- rhombohedral TaBiBa2O6, tellurium dopant on a bismuth site, 1 in 4: DFT-PBEsol ΔE_sub 2.13 eV